Simulation summary

## ScReO5 [Pnma]
DFT-r2SCAN results
theoretical minimum direct band gap: 1.76 eV

## MgTiTa2Mo2O12 [Cmmm]
r2SCAN+rVV10 results
E_form: -2.8 eV atom⁻¹

## Zr(CO3)(OH)2 [P2_1]
r2SCAN+rVV10 results
compression modulus: 98 GPa

## γ′-V2O5(100), on: anion
r2SCAN+U results
H adsorption energy at an anion site: -0.88 eV

## Zr3Si [P4_2/n]
DFT-r2SCAN results
E_form: -0.6 eV atom⁻¹
observed: formation enthalpy = -52 kcal/mol (single crystal, 298.15 K)

## RbNi12CuZn9Sb2 [Pmm2]
DFT-r2SCAN results
remark: the magnetic order is undecided
net magnetic moment μ: 0.0 μB per atom

## CdSnF6 [Pn-3]
r2SCAN+rVV10 results
E_form: -2.7 eV atom⁻¹

## Sc3Nb2Bi3(11-22) [P6_3/mcm]
r2SCAN+rVV10 results
workfunction: 3.7 eV

## Ti2MnCo3(11-23) [R-3m]
DFT-r2SCAN results
workfunction: 4.2 eV

## CsCaSb(001) [P4/nmm]
r2SCAN+rVV10 results
ionization potential (semilocal DFT): 2.48 eV
semi-local DFT electron affinity (EA): 0.45 eV

## ThNi(101) [Cmcm]
DFT-r2SCAN results
workfunction: 3.0 eV

## Fe9Ga(210) [P4/m]
DFT-r2SCAN results
surface formation energy: 2.3 J m⁻²

## CdCl2 [P-3m1]
r2SCAN+rVV10, averaged at 300 K results
average hole effective mass: 2.33 m₀

## GaSiTe [R-3m]
DFT-HSE06 results
theoretical minimum direct band gap: 1.62 eV
theoretical band gap with SOC: 1.08 eV

## In3BO6 [Pnma]
DFT-HSE06 results
theoretical minimum direct band gap: 3.42 eV
theoretical band gap with SOC: 3.27 eV
mass per unit volume: 6.47 g cm⁻³
energy relative to competing phases: 68 meV atom⁻¹

## InAlSb2 [I-42d], (116) surface
r2SCAN+rVV10 results
surface formation energy: 0.7 J m⁻²

## Li3Ta8Ir8Al3Sn5 [Pmm2]
DFT-PBEsol results
E_form: -0.6 eV atom⁻¹

## LuYO3 [P6_3/mmc]
r2SCAN+rVV10 results
compression modulus: 155 GPa

## CaTm2Ru2(001) [I4/mmm]
DFT-r2SCAN results
surface formation energy: 0.7 J m⁻²

## Fe2Pt6Be(211) [Fm-3m]
DFT-r2SCAN results
remark: perhaps lowered by a distortion
surface formation energy: 1.3 J m⁻²

## La2ON(110) [P4/mmm]
DFT-r2SCAN results
workfunction: 1.9 eV

## Sc2MgCo2 [P4/mbm]
DFT-r2SCAN results
cell volume per atom: 17 A^3/atom

## HgGaS2Cl [P2_1]
r2SCAN+rVV10 results
E_form: -0.7 eV atom⁻¹

## Ni3Be2 [P4/mmm]
DFT-PBEsol results
mass per unit volume: 7.20 g cm⁻³
electronic DOS g(E_F): 0.44 per eV per atom